Simulation summary

Al [Fm-3m], Ar migration by the interstitial mechanism, at rest Ar takes a site of Al and pushes that atom out, at the highest saddle for diffusion in three dimensions, Ar next to 7 Al, host Al displaced off the lattice sites by r2SCAN meta-GGA => lower local-mode energy ħω_⊥ of argon transverse to the path (frozen host) 22 meV, higher vibrational energy ħω of Ar perpendicular to the migration path (host atoms fixed) 26 meV
ZB gallium monoarsenide, Re substituting for Ga, charge 0, atom: As with 1 Re at 2.40 Å and 3 Ga at 2.48 Å, 2.4 Å from the defect by r2SCAN meta-GGA => net Bader charge on As in the ground state -0.55 e, change in As Bader charge relative to the perfect crystal 0.12 e
amorphous InZnO_x (In/Zn = 5/1), In atom (with a share of the trapped electrons; neighbours O at 2.15, 2.19, 2.25, 2.29 and 2.37 Å; nearest metal Zn at 2.88 Å; 2.88 Å from the defect) at interstitial H (charge -1; as a hydroxyl; nearest metals Zn at 2.5 Å, In at 2.7 Å, In at 2.9 Å, In at 2.9 Å and In at 3.1 Å) by r2SCAN meta-GGA (remark: a learned potential made the glass; it may ionize in a larger cell; metals trap two of the electrons, and in HSE06 such forms are almost never as stable as charge +1; includes a lasting rearrangement of the glass) => s-electron gain inside the atomic sphere vs. the same atom with no defect 0.09
Ir interstitial in a-Zn$_2$SiO$_4$, in the 0 charge state, mean over the most stable site of each cell by r2SCAN meta-GGA (remark: a learned potential made the glass; charge or spin leaves the guest in some cells) => q$_{Bader}$(Ir) 0.39 e, total magnetization 1 μ_B
a-La$_2$O$_3$/a-HfO$_2$ interface with a nearby oxygen vacancy, distance to interface 1 = 4.9 Å, in a-La$_2$O$_3$, La coordination number 4 by TASK (remark: one site in one model; the glass itself may hold the carrier; the same calculation in HSE06 missed its lab check) => defect level (0/-1) above E$_V$ of a-La$_2$O$_3$ 3.86 eV, defect level (-1/-2) above E$_V$ of a-La$_2$O$_3$ 4.22 eV
aq. reaction producing SiH$_3$(OH) + ZrCl(OH)(OSiH$_3$)$_2$ from HCl + Zr(OH)(OSiH$_3$)$_3$, 1 M in pure H2O, no dissociation, no explicit solvent waters by DLPNO-CCSD(T)/CBS//B3LYP-D4 plus ωB97M-V/SMD solvation (remark: checked against only a few measurements) => ΔG$_{rxn}$ at 25 °C -20.9 kJ mol⁻¹
H/Si(001)-(2×1) surface, reaction CH3(g) + H* → CH4(g) (abstraction by a radical) at a surface Si atom, 2.36 nm² surface cell by HSE06-D3(BJ)//r2SCAN+rVV10 with a ωB97M-V cluster correction (remark: r2SCAN+rVV10 missed its lab check on barriers) => activation energy E$_a$ measured from the adsorbed state 0.21 eV, saddle-point energy relative to the reactant asymptote 0.06 eV, reverse barrier height measured from the adsorbed product state 1.43 eV, overall ΔE‡ including the desorption step (greatest rise from any state to any that follows it) 0.21 eV
gaseous MnCp(CO)2(NCMe), name: (acetonitrile)dicarbonyl(cyclopentadienyl)manganese by G0W0@ωB97X-D3(BJ)//ωB97X-D3(BJ) (remark: not checked against measurements) => E$_B$ of occupied level 1 (numbered from the HOMO, degenerate levels grouped) 6.4 eV, E$_B$ of occupied level 2 (numbered from the HOMO, degenerate levels grouped) 6.8 eV, E$_B$ of occupied level 3 (numbered from the HOMO, degenerate levels grouped) 7.1 eV, E$_B$ of occupied level 4 (numbered from the HOMO, degenerate levels grouped) 9.0 eV, E$_B$ of occupied level 5 (numbered from the HOMO, degenerate levels grouped) 12.3 eV, E$_B$ of occupied level 6 (numbered from the HOMO, degenerate levels grouped) 12.9 eV
alpha-quartz silicon(IV) oxide [P3$_2$21, #154], pair made of S substituting for O and Zr substituting for Si, charge +3, spin 1/2, about C1 symmetry, nucleus: O with 1 S at 1.58 Å and 1 Si at 1.74 Å, 1.58 Å from the atom with the most spin by HSE06 hybrid DFT => isotropic hyperfine parameter a for ¹⁷O -20.8 MHz, anisotropic ¹⁷O hyperfine coupling constant b (A∥ = a + 2b) -30.8 MHz, eQV_zz/h at the ¹⁷O nucleus -9.68 MHz, asymmetry of the EFG tensor 0.20, integrated spin magnetization in the atom's Voronoi volume 0.168 electrons, s-orbital spin population in the atom's PAW sphere 0.004 electrons
BPSG (Si$_{28}$B$_6$P$_4$O$_{75}$ model, Si:B:P = 14:3:2), reaction B-O + H2S → B-SH + H-O of one molecule with one B-O bond, at a single typical bond 1.36 Å long, where the attacked boron has 3 B–O bonds and the leaving oxygen has 1 O–B and 1 O–Si bonds 137° apart by r2SCAN+rVV10 (remark: this method missed its lab check on reaction energies; the glass is a bond-switching model; the attacked bond doesn't fully break) => energy change on reaction, starting from the free gas and the gas-free glass (negative when favoured) 0.90 eV
hexagonal lanthanum sesquioxide [P$\bar{3}$m1, #164], pair made of Hf substituting for La and an O self-interstitial, lowest-energy configuration for each charge state by HSE06 hybrid DFT (remark: the supercell may bias an open shell's anisotropy; not checked against measurements) => lowest principal value of the elastic dipole tensor for q = +2, E$_F$ = E$_{VBM}$ (positive = expansive) -1.6 eV, middle eigenvalue of the elastic dipole tensor, charge state +2, E$_F$ at the valence band maximum (positive for lattice expansion) 3.1 eV, largest principal elastic dipole component, q = +2, Fermi level referenced to and set at the VBM (positive sign for lattice dilation) 10.5 eV
reaction [Co(H$_2$O)$_6$]²⁺ + C$_7$H$_5$O$_2$⁻ ⇌ [Co(C$_7$H$_5$O$_2$)(H$_2$O)$_5$]⁺ + H$_2$O in aqueous solution, ligand, in any protonation state: benzoate by ωB97M-V/C-PCM//B3LYP-D4 with no outer waters (remark: the same calculation in ωB97M-V/SMD missed its lab check) => decadic logarithm of the complexation constant at 25 °C 11.3
adsorbed Al(C$_2$H$_5$)Cl on Al-terminated NiAl(100) by rev-vdW-DF2 => adsorbate-induced work function change, one adsorbate per 1.0 nm² 0.08 eV, highest harmonic vibrational frequency of the adsorbate 2979 cm⁻¹
gas-phase proton-transfer ligand exchange between CoCl$_2$ and CH$_3$CH(CH$_3$)OH forming Co(CH$_3$CH(CH$_3$)O)Cl + HCl by collision-limit rate theory on ωB97M-V//ωB97X-D3(BJ) (remark: this method missed its lab check on rates; no saddle was found, and the real rate may be far lower) => log₁₀ of the upper-bound fraction of reactive collisions at 100 °C (infinite-pressure limit) -8.3, log₁₀ of the upper-bound fraction of reactive collisions at 200 °C (infinite-pressure limit) -6.7, log₁₀ of the upper-bound fraction of reactive collisions at 300 °C (infinite-pressure limit) -5.6, log₁₀ of the upper-bound fraction of reactive collisions at 400 °C (infinite-pressure limit) -4.8
Pt interstitial in a-MoN, starting positions at the largest voids, after relaxation, mean over sites by r2SCAN meta-GGA (remark: a learned potential made the glass) => Bader charge of Pt at its equilibrium site -0.40 e, Bader volume of Pt at rest 19.2 Å3, Pt magnetic moment at the energy minimum 0 μ_B, shortest interatomic distance from Pt after relaxation 2.19 angstrom
amorphous InZnO_x (In/Zn = 1/3), Zn atom (bonded to 4 O; 2.92 Å from the defect) at interstitial H (charge -1; as a hydroxyl; nearest metals Zn at 2.5 Å, Zn at 2.6 Å, Zn at 2.7 Å, Zn at 2.7 Å and In at 2.9 Å) by HSE06 on r2SCAN geometries (remark: such values missed their lab check; a learned potential made the glass; it may ionize in a larger cell; metals trap two of the electrons, and in HSE06 such forms are almost never as stable as charge +1; includes a lasting rearrangement of the glass; the sign means little, as η is near 1) => ⁶⁷Zn quadrupole coupling C_Q (eQV_zz/h) 22.7 MHz